First-principles data

## (11-20) MnCoN2 surface in R3m, #160, 6.0 Å film
PBEsol results
remark: doubtful
density of states N(E) averaged over approximately E_F ± 0.2 eV: 0.622 states/eV per atom

## hexagonal niobium disilicide
r2SCAN results
density of states N(E) averaged over approximately E_F ± 0.2 eV: 0.364 states/eV per atom

## tantalum(IV) telluride in P6_3/mmc, #194, isolated sheet, 5 layers
rSCAN results
density of states N(E) averaged over approximately E_F ± 0.2 eV: 0.759 states/eV per atom

## CoNiAl2 in P21, (001) surface, 4.6 Å film
r2SCAN results
density of states N(E) averaged over approximately E_F ± 0.2 eV: 0.824 states/eV per atom